Computed values

When a silicon dopant on an aluminum site (Si_Al) in α-aluminum oxide (R-3c) (charge +1) is calculated with HSE06, the Si–O distance to the 3 nearest O neighbors is 1.76 Å, the k_stretch(Si–O) for the 3 nearest O atoms is 7.3 eV/Å², the silicon–oxygen separation for the 4th to 6th closest neighbouring oxygen atoms is 1.87 Å and the bond-stretching force constant k between Si and its 4th through 6th closest O atoms is 1.3 eV/Å². We ran HSE06 on Si on Be's site in wurtzite BeO (P63mc) (neutral) and found that its Si–O distance to the 2 nearest O neighbors is 1.72 Å, its k_stretch(Si–O) for the 2 nearest O atoms is 13.5 eV/Å², its distance between Si and its 3rd closest O neighbor is 1.75 Å, its spring constant for stretching between silicon and the 3rd closest oxygen atom is 10.8 eV/Å², its distance between Si and its 4th closest O neighbour is 1.84 Å and its Si–O stretching force constant for the 4th nearest O atom is 2.6 eV/Å². We ran r²SCAN on a silicon dopant on a zinc site (Si_Zn) in rhombohedral indium gallium zinc oxide (R3m) (ordered model, charge +2) and found that its Si–O distance to the 3 nearest O neighbors is 1.67 Å, its k_stretch(Si–O) for the 3 nearest O atoms is 18.2 eV/Å², its distance between Si and its 4th closest O neighbour is 1.67 Å, its Si–O stretching force constant for the 4th nearest O atom is 16.9 eV/Å², its distance between Si and its 5th closest O neighbour is 2.67 Å and its Si–O stretching force constant for the 5th nearest O atom is -2.0 eV/Å².